Na2Cu2TeO6 (C2/m), neutral V_Cu, 33-atom cell by PBEsol -> total spin magnetic moment of the cell 1 Bohr magnetons, max. atomic spin moment m_s 0.519 Bohr magnetons
TiP2S6 (Fdd2), neutral P-on-S antisite (site 2 of 3), 36-atom cell by PBE -> total spin magnetic moment of the cell 1 Bohr magnetons, max. atomic spin moment m_s 0.577 Bohr magnetons
ScSi2NbTe8 (Cm), neutral V_Si (next to 1 Nb and 3 Te), 36-atom cell by PBE (remark: doubtful) -> total spin magnetic moment of the cell 0.112 Bohr magnetons, max. atomic spin moment m_s 0.066 Bohr magnetons
Mg2ZnO3 (P-3m1), N_O (next to 6 Mg), 1 in 27 by PBE -> total spin magnetic moment of the cell 1 Bohr magnetons, max. atomic spin moment m_s 0.548 Bohr magnetons